We ran r2SCAN0 on N at the O position (N_O) in Li₂O₂Pd in No. 71 (4.17% N-doped) and found that its calculated maximum gap around the Fermi energy is 3.478 eV, its calculated ε(lowest unoccupied) − ε(highest occupied) is 3.478 eV, its total spin moment per cell is 1 Bohr magnetons and its highest spin moment of any atom is 0.552 Bohr magnetons.